Calculated properties

A substitutional F impurity at the O site paired with a vacant Ga site in monoclinic Ga2O3 (on the Ga site with 4 O neighbours at a mean 1.84 Å and the O site with 3 Ga neighbours at a mean 1.91 Å, net spin 1 μB at charge -1 and 0 μB at charge -2, in a metastable form at charge -2) was studied in DD-r2SCAN (remark: the host also self-traps holes; from an extrapolated curve; such barriers missed their lab check, and real ones can be far lower), where its ΔEb for hole capture, q = -2 (classical, from potential energy curves along the configuration coordinate) equals 0.71 eV.
An O-on-N antisite defect in sinoite (Si2N2O) (net spin 1 μB at charge -2 and 0 μB at charge -3) was studied in hybrid DFT (HSE06) (remark: one charge is never the lowest (negative U); one vibration describes it poorly; such barriers missed their lab check, and real ones can be far lower), where its classical electron-capture energy barrier from the crossing of the configuration-coordinate curves, initial charge -2 equals 0.20 eV and its Marcus barrier height for electron trapping at the defect with charge -2 equals 0.13 eV.
Within DFT (r2SCAN), a vacant O site paired with a H interstitial defect in ordered Hf0.5Zr0.5O2 (Pc, No. 7) (on the O site with 2 Hf + 1 Zr neighbours at a mean 2.11 Å, net spin 0 μB at charge +3 and 1 μB at charge +2) (remark: one charge is never the lowest (negative U); the pair isn't bound at some charges; the host also self-traps holes; such barriers missed their lab check, and real ones can be far lower) is found to have a ΔEb for hole capture, q = +2 (classical, from potential energy curves along the configuration coordinate) of 0.85 eV and a hole capture barrier from Marcus theory (initial charge state +2) of 0.75 eV.
Within DD-r2SCAN, a substitutional C atom paired with a substitutional C atom in diamond-cubic Ge (net spin 1 μB at charge -1 and 0 μB at charge -2) (remark: the spin is unsure; the pair isn't bound at some charges; from an extrapolated curve; such barriers missed their lab check, and real ones can be far lower) is found to have a ΔEb for hole capture, q = -2 (classical, from potential energy curves along the configuration coordinate) of 0.84 eV.
Within hybrid DFT (HSE06), As on O's site in monoclinic ZrO2 (P21/c) (on the O site with 4 Zr neighbours at a mean 2.21 Å, net spin 1 μB at charge +4 and 0 μB at charge +3) (remark: it has rearranged away from the named sites; one charge is never the lowest (negative U); such barriers missed their lab check, and real ones can be far lower) is found to have a classical electron-capture energy barrier from the crossing of the configuration-coordinate curves, initial charge +4 of 2.28 eV and a Marcus barrier height for electron trapping at the defect with charge +4 of 2.22 eV.
A substitutional Fe impurity at the Al site in wurtzite AlN (net spin 4 μB at charge +1 and 5 μB at charge 0) was studied in HISS (remark: such barriers missed their lab check, and real ones can be far lower), where its ΔEb for hole capture, q = 0 (classical, from potential energy curves along the configuration coordinate) equals 0.00 eV and its hole capture barrier from Marcus theory (initial charge state 0) equals 0.00 eV.
Within DFT (r2SCAN), Sc on Si's site next to interstitial H in 4H-SiC (P63mc) (on the quasi-cubic site of Si, net spin 1 μB at charge -1 and 0 μB at charge -2, in a metastable form at charge -1) (remark: one charge is never the lowest (negative U); such barriers missed their lab check, and real ones can be far lower) is found to have a classical electron-capture energy barrier from the crossing of the configuration-coordinate curves, initial charge -1 of 0.52 eV, a Marcus barrier height for electron trapping at the defect with charge -1 of 0.91 eV and a hole capture barrier from Marcus theory (initial charge state -2) of 0.24 eV.
A substitutional N impurity at the O site paired with a vacant Zn site in InGaZnO4 (P2/m, No. 10) (with its cations ordered, on the O site with 3 In + 1 Zn neighbours at a mean 2.12 Å, and after taking an electron on the O site with 2 Ga + 2 Zn neighbours at a mean 1.99 Å, net spin 0 μB at charge +3 and 1 μB at charge +2) was studied in DFT (r2SCAN) (remark: it has rearranged away from the named sites; the same atoms are lower as another defect; such barriers missed their lab check, and real ones can be far lower), where its ΔEb for hole capture, q = +2 (classical, from potential energy curves along the configuration coordinate) equals 0.07 eV.
Within DD-r2SCAN, Zn on Ga's site next to a vacancy of Ga in wurtzite GaN (P63mc) (net spin 2 μB at charge 0 and 3 μB at charge -1, in a metastable form at charge 0) (remark: the same atoms are lower as another defect; may be a broken-symmetry spin state; the spin is unsure; the carrier's state changes on the way, so the curve is extrapolated; the carrier changes its orbital on the way; from an extrapolated curve; such barriers missed their lab check, and real ones can be far lower) is found to have a classical electron-capture energy barrier from the crossing of the configuration-coordinate curves, initial charge 0 of 1.93 eV.
Within HISS, a substitutional Au impurity at the Sn site in rutile SnO2 (net spin 1 μB at charge 0 and 2 μB at charge -1) (remark: the spin is unsure; from an extrapolated curve; such barriers missed their lab check, and real ones can be far lower) is found to have a ΔEb for hole capture, q = -1 (classical, from potential energy curves along the configuration coordinate) of 0.97 eV.
A vacant Si site paired with a H interstitial defect in β-Si3N4 (net spin 1 μB at charge -2 and 0 μB at charge -3) was studied in DD-r2SCAN (remark: one charge is never the lowest (negative U); from an extrapolated curve; such barriers missed their lab check, and real ones can be far lower), where its ΔEb for hole capture, q = -3 (classical, from potential energy curves along the configuration coordinate) equals 1.97 eV.
A substitutional Ga atom paired with a Ni interstitial defect in c-Si (net spin 1 μB at charge 0 and 0 μB at charge -1) was studied in HISS (remark: such barriers missed their lab check, and real ones can be far lower), where its classical electron-capture energy barrier from the crossing of the configuration-coordinate curves, initial charge 0 equals 0.23 eV, its Marcus barrier height for electron trapping at the defect with charge 0 equals 0.22 eV and its hole capture barrier from Marcus theory (initial charge state -1) equals 1.32 eV.
Within DFT (r2SCAN), a substitutional N impurity at the O site in rhombohedral LaAlO3 (R-3c, No. 167) (net spin 0 μB at charge +3 and 1 μB at charge +2, in a metastable form at charge +3) (remark: one charge is never the lowest (negative U); one charge would lose its carrier to a band; one vibration describes it poorly; from an extrapolated curve; such barriers missed their lab check, and real ones can be far lower) is found to have a classical electron-capture energy barrier from the crossing of the configuration-coordinate curves, initial charge +3 of 0.00 eV and a ΔEb for hole capture, q = +2 (classical, from potential energy curves along the configuration coordinate) of 0.65 eV.
A substitutional Ge impurity at the Si site paired with a Na interstitial defect in alpha-quartz SiO2 (P3221, No. 154) (net spin 1 μB at charge 0 and 0 μB at charge -1, in a metastable form at charge 0) was studied in hybrid DFT (HSE06) (remark: it has rearranged away from the named sites; one charge is never the lowest (negative U); such barriers missed their lab check, and real ones can be far lower), where its classical electron-capture energy barrier from the crossing of the configuration-coordinate curves, initial charge 0 equals 1.00 eV, its Marcus barrier height for electron trapping at the defect with charge 0 equals 1.09 eV and its hole capture barrier from Marcus theory (initial charge state -1) equals 1.27 eV.
Within DD-r2SCAN, Au on Ti's site in tetragonal SrTiO3 (I4/mcm) (net spin 0 μB at charge -1 and 1 μB at charge -2) (remark: one charge is never the lowest (negative U); depends on the cell's size; may include a distortion of the host itself; such barriers missed their lab check, and real ones can be far lower) is found to have a classical electron-capture energy barrier from the crossing of the configuration-coordinate curves, initial charge -1 of 0.01 eV, a Marcus barrier height for electron trapping at the defect with charge -1 of 0.01 eV and a hole capture barrier from Marcus theory (initial charge state -2) of 0.39 eV.
Within DFT (r2SCAN), a substitutional N impurity at the O site in cubic Sc2O3 (Ia-3, No. 206) (net spin 1 μB at charge 0 and 0 μB at charge -1) (remark: from an extrapolated curve; such barriers missed their lab check, and real ones can be far lower) is found to have a ΔEb for hole capture, q = -1 (classical, from potential energy curves along the configuration coordinate) of 0.07 eV.
Within DFT (r2SCAN), a substitutional Sb impurity at the La site in hexagonal La2O3 (P-3m1, No. 164) (net spin 1 μB at charge -1 and 0 μB at charge -2, in a metastable form at charge -1) (remark: one charge is never the lowest (negative U); one vibration describes it poorly; the host also self-traps holes; such barriers missed their lab check, and real ones can be far lower) is found to have a ΔEb for hole capture, q = -2 (classical, from potential energy curves along the configuration coordinate) of 1.54 eV and a hole capture barrier from Marcus theory (initial charge state -2) of 0.49 eV.
A substitutional Ag impurity at the Ga site in zinc-blende GaP (F-43m, No. 216) (net spin 3 μB at charge +1 and 2 μB at charge 0) was studied in HISS (remark: the spin is unsure; such barriers missed their lab check, and real ones can be far lower), where its ΔEb for hole capture, q = 0 (classical, from potential energy curves along the configuration coordinate) equals 0.00 eV and its hole capture barrier from Marcus theory (initial charge state 0) equals 0.00 eV.
Within DD-r2SCAN, Ir on Ti's site in rutile TiO2 (P42/mnm) (net spin 2 μB at charge +1 and 1 μB at charge 0) (remark: depends on the cell's size; such barriers missed their lab check, and real ones can be far lower) is found to have a classical electron-capture energy barrier from the crossing of the configuration-coordinate curves, initial charge +1 of 0.61 eV and a Marcus barrier height for electron trapping at the defect with charge +1 of 0.50 eV.
Within hybrid DFT (HSE06), a vacant O site paired with a H interstitial defect in monoclinic HfO2 (P21/c, No. 14) (on the O site with 4 Hf neighbours at a mean 2.20 Å, net spin 1 μB at charge 0 and 0 μB at charge -1, in a metastable form at charge 0) (remark: one charge is never the lowest (negative U); one vibration describes it poorly; such barriers missed their lab check, and real ones can be far lower) is found to have a classical electron-capture energy barrier from the crossing of the configuration-coordinate curves, initial charge 0 of 0.05 eV and a Marcus barrier height for electron trapping at the defect with charge 0 of 0.04 eV.
Ge on Zn's site in zinc-blende ZnSe (F-43m) (net spin 0 μB at charge +2 and 1 μB at charge +1) was studied in hybrid DFT (HSE06) (remark: from an extrapolated curve; such barriers missed their lab check, and real ones can be far lower), where its classical electron-capture energy barrier from the crossing of the configuration-coordinate curves, initial charge +2 equals 0.28 eV.
Within hybrid DFT (HSE06), a substitutional C impurity at the O site paired with a H interstitial defect in bixbyite In2O3 (Ia-3, No. 206) (net spin 1 μB at charge +2 and 0 μB at charge +1) (remark: it has rearranged away from the named sites; one charge is never the lowest (negative U); a lower electronic state was found; the host also self-traps holes; such barriers missed their lab check, and real ones can be far lower) is found to have a ΔEb for hole capture, q = +1 (classical, from potential energy curves along the configuration coordinate) of 0.40 eV and a hole capture barrier from Marcus theory (initial charge state +1) of 0.33 eV.
A vacancy of O in ZrSiO4 (I41/amd) (net spin 0 μB at charge +2 and 1 μB at charge +1) was studied in DD-r2SCAN (remark: one charge is never the lowest (negative U); one vibration describes it poorly; such barriers missed their lab check, and real ones can be far lower), where its ΔEb for hole capture, q = +1 (classical, from potential energy curves along the configuration coordinate) equals 0.75 eV and its hole capture barrier from Marcus theory (initial charge state +1) equals 0.47 eV.
Co on Zn's site in wurtzite ZnO (P63mc) (net spin 4 μB at charge +1 and 3 μB at charge 0) was studied in DFT (r2SCAN) (remark: such barriers missed their lab check, and real ones can be far lower), where its classical electron-capture energy barrier from the crossing of the configuration-coordinate curves, initial charge +1 equals 0.00 eV.
Within HISS, a substitutional Ga impurity at the Al site paired with a H interstitial defect in α-Al2O3 (net spin 0 μB at charge +1 and 1 μB at charge 0, in a metastable form at charge +1) (remark: one charge is never the lowest (negative U); one vibration describes it poorly; from an extrapolated curve; such barriers missed their lab check, and real ones can be far lower) is found to have a classical electron-capture energy barrier from the crossing of the configuration-coordinate curves, initial charge +1 of 0.30 eV and a Marcus barrier height for electron trapping at the defect with charge +1 of 0.18 eV.
A vacant O site in wurtzite BeO (net spin 1 μB at charge -3 and 0 μB at charge -4, in a metastable form at charge -3) was studied in DD-r2SCAN (remark: one charge is never the lowest (negative U); the same atoms are lower as another defect; an unsure charge correction; the carrier changes its orbital on the way; one vibration describes it poorly; such barriers missed their lab check, and real ones can be far lower), where its classical electron-capture energy barrier from the crossing of the configuration-coordinate curves, initial charge -3 equals 0.02 eV and its Marcus barrier height for electron trapping at the defect with charge -3 equals 0.00 eV.
A substitutional Hf impurity at the Y site in bixbyite Y2O3 (on the Y site with 6 O neighbours at a mean 2.28 Å, net spin 1 μB at charge 0 and 0 μB at charge -1, in a metastable form at charge -1) was studied in DD-r2SCAN (remark: a lower electronic state was found; such barriers missed their lab check, and real ones can be far lower), where its classical electron-capture energy barrier from the crossing of the configuration-coordinate curves, initial charge 0 equals 0.07 eV and its Marcus barrier height for electron trapping at the defect with charge 0 equals 0.07 eV.
B on Si's site in HfSiO4 (I41/amd) (net spin 1 μB at charge 0 and 0 μB at charge -1) was studied in DD-r2SCAN (remark: the carrier changes its orbital on the way; from an extrapolated curve; such barriers missed their lab check, and real ones can be far lower), where its ΔEb for hole capture, q = -1 (classical, from potential energy curves along the configuration coordinate) equals 0.07 eV.
Within hybrid DFT (HSE06), a substitutional Sc impurity at the Mg site in MgO (Fm-3m, No. 225) (net spin 0 μB at charge +1 and 1 μB at charge 0) (remark: from an extrapolated curve; such barriers missed their lab check, and real ones can be far lower) is found to have a classical electron-capture energy barrier from the crossing of the configuration-coordinate curves, initial charge +1 of 0.20 eV and a Marcus barrier height for electron trapping at the defect with charge +1 of 0.20 eV.
Within DFT (r2SCAN), a vacancy of O in ceria (CeO2) (Fm-3m) (net spin 1 μB at charge +1 and 2 μB at charge 0) (remark: a real capture probably passes through an excited state; such barriers missed their lab check, and real ones can be far lower) is found to have a classical electron-capture energy barrier from the crossing of the configuration-coordinate curves, initial charge +1 of 0.04 eV and a Marcus barrier height for electron trapping at the defect with charge +1 of 0.04 eV.
Ru on In's site in zinc-blende InP (F-43m) (net spin 1 μB at charge 0 and 2 μB at charge -1) was studied in DD-r2SCAN (remark: from an extrapolated curve; such barriers missed their lab check, and real ones can be far lower), where its ΔEb for hole capture, q = -1 (classical, from potential energy curves along the configuration coordinate) equals 1.79 eV.